Calculated properties

glassy La2Si2O7, reaction La-O + HBr → La-Br + H-O of one molecule with one La-O bond, representative site with a 2.52 Å La–O bond, target La bound to 8 O, leaving O bound to 1 Si and 3 La inclined at 96°, 113° and 125° to the bond, post-reaction / r2SCAN+rVV10 (remark: a learned potential made the glass; other bonds change too; the molecule falls apart with no barrier; the attacked bond doesn't fully break) / interatomic distance from the attacked La center to the leaving-group O: 2.74 Å / distance between the attacked La and the Br of the molecule: 3.21 Å / distance between the Br of the molecule and the transferred H: 3.58 Å / distance d(O–H) between the leaving and transferred atoms: 0.98 Å